Calculated properties

GeH2(OH)-SiH3 + HF2⁻ + NH4⁺ reaction (aqueous, Ge-Si cleavage, SiGe cluster model), associative mechanism, not the lowest pathway located, 3 additional explicit waters, preformed etchant complex at 1 mol/L by ωB97M-V/C-PCM//B3LYP-D4 (remark: this method missed its lab check; rough, as a constrained structure stands in for a saddle; ωB97M-V's barriers for Ge and SiGe are far above those from measured etch rates) → Gibbs free energy barrier at 25 °C (largest rise from the reactants or any preceding minimum) 156.2 kJ mol⁻¹
Ge–O bond-breaking reaction in aqueous HF2⁻ etching of SiGe oxide, modeled by the Ge(OH)3-OSiH3 cluster, 2 extra explicit H2O, [etchant] = 1 M, associative pathway by r2SCAN-D4/SMD//B3LYP-D4 (remark: this method missed its lab check) → Gibbs free energy barrier at 25 °C (largest rise from the reactants or any preceding minimum) 32.1 kJ mol⁻¹, log10 of the per-bond transition state theory rate in s⁻¹ at 25 °C in 1 M etchant 7.2
HF-mediated hydrolytic cleavage of the Si–Br bond of SiH3-Br in water, 3 extra explicit H2O, [etchant] = 1 M, associative pathway by ωB97M-V/SMD//B3LYP-D4 (remark: this method missed its lab check; another of the molecules may react from a side branch more easily; another path, with a much lower barrier, may be taken instead; rough, as its top isn't a saddle) → Gibbs free energy barrier at 25 °C (largest rise from the reactants or any preceding minimum) 30.0 kJ mol⁻¹, log10 of the per-bond transition state theory rate in s⁻¹ at 25 °C in 1 M etchant 7.5
OH⁻-mediated Si–N bond breaking in the SiF3-NHSiH3 cluster model of silicon nitride in water, with 6 extra explicit solvent waters and 1 molar etchant, a second alternative (associative) to the lowest-lying pathway found by LC-ωPBE-D3(BJ)/SMD//B3LYP-D4 (remark: this method missed its lab check; ωB97M-V's Si-N barriers are far below those from measured etch rates) → Gibbs free energy barrier at 25 °C (largest rise from the reactants or any preceding minimum) 58.8 kJ mol⁻¹
aqueous cleavage of the Si-H bond of SiH2(CH3)-H (a cluster model of hydrogen-rich SiC or SiCO) by F⁻, 3 additional explicit water molecules, 1 M etchant, associative pathway, not the lowest path found by ωB97M-V/C-PCM//B3LYP-D4 (remark: this method missed its lab check; rough, as a constrained structure stands in for a saddle) → Gibbs free energy barrier at 25 °C (largest rise from the reactants or any preceding minimum) 107.3 kJ mol⁻¹
Al-Sb hydrolysis step in acidic wet etching of AlSb (modeled by the AlCl2(H2O)-SbH2 cluster) with aqueous H3O⁺, microsolvated with 3 more H2O, 1 mol/L etchant, alternative to the lowest pathway located, hydrolysis by PBE0-D3(BJ)/SMD//B3LYP-D4 (remark: this method missed its lab check; the metal has fewer neighbors than in many solids, so may react far more easily than its film; the metal may hold too few waters; ωB97M-V's barriers on metals are below measured ones) → Gibbs free energy barrier at 25 °C (largest rise from the reactants or any preceding minimum) 48.7 kJ mol⁻¹
wet-etch step in which H3PO4 in water breaks the Zn-S bond of the ZnS cluster model Zn(OH)(H2O)2-SH, 3 further explicit waters, etchant at 1 mol/L, a second alternative to the lowest path found, a path on which the metal first binds the new group by PBE0-D3(BJ)/SMD//B3LYP-D4 (remark: this method missed its lab check; the metal has fewer neighbors than in many solids, so may react far more easily than its film; the metal may hold too few waters; ωB97M-V's barriers on metals are below measured ones) → Gibbs free energy barrier at 25 °C (largest rise from the reactants or any preceding minimum) 73.6 kJ mol⁻¹
wet-chemical oxidation of the Si-H bond of Si(OH)3-H by H2O2 with added HCl in aqueous solution, 3 more H2O in the explicit shell, preassociated etchant at 1 mol/L, alternative to the lowest route, oxidation via several elementary steps by LC-ωPBE-D3(BJ)/SMD//B3LYP-D4 (remark: this method missed its lab check) → Gibbs free energy barrier at 25 °C (largest rise from the reactants or any preceding minimum) 126.1 kJ mol⁻¹
aqueous-phase hydrolysis of the Sn-O linkage by water in the Sn(OH)3-OSn(OH)3 cluster representing SnO2, neat H₂O, hydrolytic route, 3 added explicit H₂O by LC-ωPBE-D3(BJ)/SMD//B3LYP-D4 (remark: this method missed its lab check; the metal has fewer neighbors than in many solids, so may react far more easily than its film; the metal may hold too few waters; ωB97M-V's barriers on metals are below measured ones; forms with a further bridge, which can be much lower, were left out) → Gibbs free energy barrier at 25 °C (largest rise from the reactants or any preceding minimum) 48.0 kJ mol⁻¹, log10 of the pseudo-first-order Eyring rate constant per bond in s⁻¹ at 25 °C in pure water 4.4
aqueous cleavage of the Si-O bond of Si-OH at a corner of the cage Si4O6, whose other corners bear H (a cluster model of SiO2) by HF, 3 extra explicit H2O, [etchant] = 1 M, associative pathway by PBE0-D3(BJ)/SMD//B3LYP-D4 (remark: this method missed its lab check) → Gibbs free energy barrier at 25 °C (largest rise from the reactants or any preceding minimum) 45.7 kJ mol⁻¹, log10 of the per-bond transition state theory rate in s⁻¹ at 25 °C in 1 M etchant 4.8
NH3-mediated hydrolytic cleavage of the Si–H bond of Si(OH)3-H in water, 3 additional explicit water molecules, 1 M etchant, associative pathway, not the lowest path found by DLPNO-CCSD(T)/CBS//B3LYP-D4 plus ωB97M-V/SMD solvation (remark: this method missed its lab check) → Gibbs free energy barrier at 25 °C (largest rise from the reactants or any preceding minimum) 93.7 kJ mol⁻¹
aqueous-phase hydrolysis of the Si-N linkage by water in the Si(OH)3-N(CH3)SiH3 cluster representing SiCN, associative mechanism in pure water, 3 extra explicit H2O, alternative to the lowest-energy path found by PBE0-D3(BJ)/SMD//B3LYP-D4 (remark: this method missed its lab check; ωB97M-V's Si-N barriers are far below those from measured etch rates) → Gibbs free energy barrier at 25 °C (largest rise from the reactants or any preceding minimum) 82.6 kJ mol⁻¹
reaction of aqueous HF with Si(SiH3)3-H (a cluster model of silicon) that breaks the Si-H bond, 2 additional explicit water molecules, 1 M etchant, direct pathway without an adduct, not the lowest path found by ωB97M-V/SMD//B3LYP-D4 (remark: this method missed its lab check) → Gibbs free energy barrier at 25 °C (largest rise from the reactants or any preceding minimum) 136.4 kJ mol⁻¹
In-As hydrolysis step in acidic wet etching of InAs (modeled by the In(OH)2(H2O)-AsH2 cluster) with aqueous H3O⁺, 1 M etchant, +6 explicit H2O, hydrolytic cleavage by r2SCAN-D4/SMD//B3LYP-D4 (remark: this method missed its lab check; the metal has fewer neighbors than in many solids, so may react far more easily than its film; the metal may hold too few waters; ωB97M-V's barriers on metals are below measured ones) → Gibbs free energy barrier at 25 °C (largest rise from the reactants or any preceding minimum) 80.4 kJ mol⁻¹, log10 of the per-bond transition state theory rate in s⁻¹ at 25 °C in 1 M etchant -1.3
SiH3-GeH3 + OH⁻ + N(CH3)4⁺ reaction (aqueous, Si-Ge cleavage, SiGe cluster model), 1 M pre-complexed etchant, +3 explicit H2O, associative route by PBE0-D3(BJ)/SMD//B3LYP-D4 (remark: this method missed its lab check; ωB97M-V's barriers for Ge and SiGe are far above those from measured etch rates) → Gibbs free energy barrier at 25 °C (largest rise from the reactants or any preceding minimum) 47.8 kJ mol⁻¹, log10 of the reaction rate per bond in 1/s from the Eyring equation at 25 °C with the preassociated etchant complex at 1 M 4.4
Ge–Si bond cleavage in Ge(SiH3)(OH)F-SiH3 (a cluster model of SiGe) by F⁻ in aqueous solution, 3 extra explicit H2O, [etchant] = 1 M, associative pathway by ωB97M-V/SMD//B3LYP-D4 (remark: this method missed its lab check; B3LYP-D4 and ωB97M-V disagree, so the saddle may be misplaced; ωB97M-V's barriers for Ge and SiGe are far above those from measured etch rates) → Gibbs free energy barrier at 25 °C (largest rise from the reactants or any preceding minimum) 126.8 kJ mol⁻¹, log10 of the per-bond transition state theory rate in s⁻¹ at 25 °C in 1 M etchant -9.4, log k2 (Eyring, per bond, k2 in M⁻¹ s⁻¹, 25 °C, infinite dilution) -9.4
cleavage of the Nb–O bond by aqueous HF2⁻ in the NbO(OH)2-ONbO(OH)2 cluster model of Nb2O5, 3 added explicit waters, c(etchant) = 1 mol/L, via initial addition of the new group to the metal by LC-ωPBE-D3(BJ)/SMD//B3LYP-D4 (remark: this method missed its lab check; rough, as its top isn't a saddle; the metal has fewer neighbors than in many solids, so may react far more easily than its film; the metal may hold too few waters; ωB97M-V's barriers on metals are below measured ones; forms with a further bridge, which can be much lower, were left out) → Gibbs free energy barrier at 25 °C (largest rise from the reactants or any preceding minimum) 48.9 kJ mol⁻¹, log10 of the per-bond transition state theory rate in s⁻¹ at 25 °C in 1 M etchant 4.2
aqueous-phase hydrolysis of the Y-O linkage by water in the YCl2(H2O)-OY(OH)2(H2O) cluster representing Y2O3, neat H₂O, hydrolytic route, 3 added explicit H₂O by ωB97M-V/SMD//B3LYP-D4 (remark: this method missed its lab check; the metal has fewer neighbors than in many solids, so may react far more easily than its film; the metal may hold too few waters; ωB97M-V's barriers on metals are below measured ones; forms with a further bridge, which can be much lower, were left out) → Gibbs free energy barrier at 25 °C (largest rise from the reactants or any preceding minimum) 58.3 kJ mol⁻¹, log10 of the pseudo-first-order Eyring rate constant per bond in s⁻¹ at 25 °C in pure water 2.6
Ge–Ge bond-breaking reaction of NH4⁺/HF2⁻ with GeH2(OH)-GeH3, a cluster model for germanium, in water, extra explicit H2O: 3, etchant: 1 mol/L, preassociated, pathway: direct, no adduct by PBE0-D3(BJ)/SMD//B3LYP-D4 (remark: this method missed its lab check; ωB97M-V's barriers for Ge and SiGe are far above those from measured etch rates) → Gibbs free energy barrier at 25 °C (largest rise from the reactants or any preceding minimum) 130.9 kJ mol⁻¹, log10 of the reaction rate per bond in 1/s from the Eyring equation at 25 °C with the preassociated etchant complex at 1 M -10.1
breaking of the germanium-germanium bond in Ge(GeH3)(OH)2-GeH3 (a molecular model of germanium) by the HF2⁻ ion in water, 6 extra explicit H2O, [etchant] = 1 M, associative pathway by r2SCAN-D4/SMD//B3LYP-D4 (remark: this method missed its lab check; ωB97M-V's barriers for Ge and SiGe are far above those from measured etch rates) → Gibbs free energy barrier at 25 °C (largest rise from the reactants or any preceding minimum) 114.9 kJ mol⁻¹, log10 of the per-bond transition state theory rate in s⁻¹ at 25 °C in 1 M etchant -7.3
aqueous-phase reaction Si(CH2OH)(OH)2-OSiH3 + H3PO4 breaking the Si-O bond (cluster model of a low-k film or silane monolayer), 3 extra explicit H2O, [etchant] = 1 M, associative pathway by PBE0-D3(BJ)/SMD//B3LYP-D4 (remark: this method missed its lab check) → Gibbs free energy barrier at 25 °C (largest rise from the reactants or any preceding minimum) 59.7 kJ mol⁻¹, log10 of the per-bond transition state theory rate in s⁻¹ at 25 °C in 1 M etchant 2.3
the aqueous oxidation of the Si-Ge bond of SiH2(GeH3)-GeH3 (a cluster model of SiGe) by Br2, 3 further explicit waters, etchant at 1 mol/L, one-step oxidation by r2SCAN-D4/SMD//B3LYP-D4 (remark: this method missed its lab check; ωB97M-V's barriers for Ge and SiGe are far above those from measured etch rates) → Gibbs free energy barrier at 25 °C (largest rise from the reactants or any preceding minimum) 65.2 kJ mol⁻¹, log10 of the per-bond transition state theory rate in s⁻¹ at 25 °C in 1 M etchant 1.4
cleavage of the Ge–Ge bond in Ge(GeH3)(OH)F-GeH3 (Ge cluster model) by F⁻ in aqueous solution, 3 extra explicit H2O, [etchant] = 1 M, associative pathway by ωB97M-V/SMD//B3LYP-D4 (remark: this method missed its lab check; ωB97M-V's barriers for Ge and SiGe are far above those from measured etch rates) → Gibbs free energy barrier at 25 °C (largest rise from the reactants or any preceding minimum) 120.9 kJ mol⁻¹, log10 of the per-bond transition state theory rate in s⁻¹ at 25 °C in 1 M etchant -8.4, log k2 (Eyring, per bond, k2 in M⁻¹ s⁻¹, 25 °C, infinite dilution) -8.4
aqueous-phase hydrolysis of the Si-Ge linkage by water in the Si(OH)F2-GeH3 cluster representing SiGe, microsolvated by 3 additional waters, in pure water, associative channel by PBE0-D3(BJ)/SMD//B3LYP-D4 (remark: this method missed its lab check; ωB97M-V's barriers for Ge and SiGe are far above those from measured etch rates) → Gibbs free energy barrier at 25 °C (largest rise from the reactants or any preceding minimum) 67.7 kJ mol⁻¹, log10 of the pseudo-first-order Eyring rate constant per bond in s⁻¹ at 25 °C in pure water 0.9